When a vacuum-separated Hf0.5Zr0.5O2 (011) slab containing 7 cation planes and constructed from the nonpolar orthorhombic structure (space group Pbcn) (indexing cell: 4.9 × 5.7 × 5.2 Å, cation order: alternating Hf/Zr planes, adsorbates: none) is calculated with r²SCAN+rVV10 (remark: not checked against measurements), the mean cation Bader charge in cation layer 7 (counted from the face with the higher vacuum level) is 2.57 e. When a free-standing (101) film of 8 cation layers cut from polar orthorhombic (Pca21) ZrO2 (polar axis c, with 2 × (O replaced by 2 F) on each face per 37 Å² cell) is calculated with r²SCAN+rVV10 (remark: not checked against measurements; it may have no barrier to the lower form; only metastable), the mean cation Bader charge in cation layer 7 (counted from the polarization's positive face) is 2.71 e and the mean cation Bader charge in cation layer 8 (counted from the polarization's positive face) is 2.72 e.